Computed values

When ScPu2Cl6 (C2/m) is calculated with r²SCAN+rVV10, the net magnetization is 0.65 T and the spin polarization ratio at the Fermi level is 100 %.

We ran r²SCAN on MgZr4Ir5 (P4/mmm) and found that its Zr 4d electron count per atom (filled states) is 3.0, its band center ε_4d − EF of occupied Zr states is -3.58 eV, its Ir 5d electron count per atom (filled states) is 8.1 and its band center ε_5d − EF of occupied Ir states is -3.34 eV.